Simulation summary

At the r2SCAN+U level, Y2FeCrO6 (P21/c, No. 14) shows a maximum magnetic moment on an individual atom of 3.94 μB, a magnetization of 0.00 T and an E(lowest non-FM order) − E(FM) of -94 meV per magnetic atom.
At the r2SCAN+DMFT at 600 K with a fixed double counting, paramagnetic, with an assumed rate for phonons level, Mn3Fe2 (R-3m, No. 166) shows a ρ(T = 600 K) calculated within DMFT of 114 μΩ-cm and a paramagnetic-state thermoelectric power at 600 K from dynamical mean-field theory of 1 μV/K.